Q: What does HSE06 give for Rb2Co2PaO6 in No. 8?
A: The largest absolute integrated magnetization in any Co atomic sphere is 2.80 μ_B and the largest absolute integrated magnetization in any O atomic sphere is 0.26 μ_B.

Task: estimate the r2SCAN shifted to the HSE06 gap result for Na3InF6 in No. 148.
Answer: RI at 589 nm (polarization ⊥ c) 1.37 and refractive index along the c axis at 589 nm 1.39

Q: What does r2SCAN give for Rb4Y3InO8 in R-3m?
A: The In–O nearest-neighbor distance is 2.28 Å, the Y–O nearest-neighbor distance is 2.29 Å and the Rb–O nearest-neighbor distance is 2.88 Å.

Task: estimate the r2SCAN result for Sr3Ag2 in R-3.
Answer: modulus of rigidity (G) 10.0 GPa, Young's modulus E 26.2 GPa, Poisson's ratio (μ) 0.31, ρ 4.44 g/cm³, K 22.1 GPa and elastic anisotropy (universal index) 0.31

Q: What does r2SCAN+rVV10 give for C5H8LiNO4 in No. 1?
A: The bulk modulus divided by modulus of rigidity is 2.38, the compressional wave velocity is 5.72 km s⁻¹, the v_t is 2.97 km s⁻¹, the mean sound velocity v_m is 3.32 km s⁻¹, the Debye temperature is 494 K and the minimum lattice thermal conductivity is 1.6 W/(m K).

Task: estimate the r2SCAN result for Hf2Pt3 in No. 139.
Answer: DOS(E_F) 0.40 per eV per atom

Q: What does r2SCAN give for Ca12Au6Al in No. 204?
A: The ε′(633 nm) is -6.9 and the imaginary part of the relative permittivity at 633 nm is 10.

Task: estimate the r2SCAN result for Hf6MoAl in No. 139.
Answer: DOS(E_F) 0.75 per eV per atom

Task: estimate the r2SCAN result for RuP3O9 in P21/c.
Answer: electron density-of-states effective mass 5.5 m₀, effective conduction band density of states (300 K) 3.2e+20 cm⁻³, ΔE to next CB (same spin) 0.00 eV, exchange splitting between the conduction band minima of the two spin channels 1.59 eV, m_h* 9.9 m₀ and density-of-states mass m_d* for holes 5.2 m₀

Q: What does r2SCAN+U give for K2LaPuO6 in No. 225?
A: The net magnetic moment μ is 0.00 μB per atom.

Q: What does r2SCAN+rVV10 give for KTe6 in C2/c?
A: The principal component of the electric field gradient at the potassium site is -0.88 ×10²¹ V/m², the quadrupole asymmetry parameter for potassium is 0.49, the magnitude of the K quadrupole coupling constant is 1.29 MHz and the highest zero-field quadrupole resonance frequency of the K nuclei is 0.668 MHz.

Q: What does r2SCAN+rVV10 give for Tl5GaCl6 in C2/m?
A: The Ga–Cl nearest-neighbor distance is 3.00 Å and the Tl–Cl nearest-neighbor distance is 3.13 Å.